First-principles data

A surface Hf atom (bonded to 6 O, and to Ru of the adsorbate; 1.9 Å below the adsorbate-free surface's top heavy atom) beside the adsorbed product of the step O-H* + RuCp2 → O-Ru(C5H5)* + CpH on hydroxylated monoclinic HfO₂ (1̄11) facet with 2.3 terminal OH and 2.3 μ-OH groups per nm² (θ = 0.76 nm⁻²) was studied in HSE06 ΔSCF on r²SCAN+rVV10 geometries (remark: its lab check passed, but had no case like this; its calibration, in a metal, may not carry over; the product may have lower forms; less sure for a transition metal in a compound), where its Hf 4f7/2 binding energy (referenced to the vacuum level of the adsorbate-free surface, calibrated to one measured line) equals 21.02 eV.